orthorhombic Al3AuZr3 (Cmcm) | r²SCAN | CIE 1976 lightness 74 | CIE a* 0.00 | CIELAB b* (+ yellow, − blue) 3 | C*_ab 3
LaIn3 (Pm-3m) | r²SCAN | zz component of the La electric-field-gradient tensor in its principal axis system 0.00 ×10²¹ V/m² | zz component of the In electric-field-gradient tensor in its principal axis system 11.9 ×10²¹ V/m² | asymmetry parameter of the electric field gradient at In 0.00 | size of the In NMR quadrupolar coupling C_Q 222 MHz | highest In NQR frequency 37.1 MHz
rhombohedral C60 polymer (C) (R-3m) | r²SCAN+rVV10 | ratio of bulk modulus to shear modulus 1.38 | longitudinal sound velocity 7.39 km s⁻¹ | transverse acoustic velocity 4.49 km s⁻¹ | average elastic wave velocity v_m 4.96 km s⁻¹ | Θ_D 688 K | minimum lattice contribution to the thermal conductivity 2.0 W/m-K [expt.: C (diamond): Debye temperature = 2230 K (mostly from low-temperature calorimetry); C (diamond, Fd-3m): longitudinal speed of sound = 18000 m/s, transverse speed of sound = 12.8 km/s]
tetragonal ordered Mg0.5Zn0.5Al (I4/mmm) | r²SCAN | avg. Bader vol. (Mg) 6.0 Å³ | avg. Bader vol. (Zn) 20.8 Å³ | avg. Bader vol. (Al) 20.7 Å³
triclinic FeMgF6 (P-1) | r²SCAN+U | minimum Fe–F interatomic distance 1.80 Å | minimum Mg–F interatomic distance 1.92 Å
monoclinic gallium bismuthide (P2_1/m) | r²SCAN+rVV10 | V/N 26.0 A^3/atom
monoclinic InAg3Br2Cl6 (C2/m) | r²SCAN+rVV10 | minimum In–Cl interatomic distance 2.45 Å | minimum Ag–Cl interatomic distance 2.53 Å | minimum Ag–Br interatomic distance 2.65 Å
orthorhombic Al9Zn4La11 (Cmmm) | r²SCAN | formation energy -0.36 eV atom⁻¹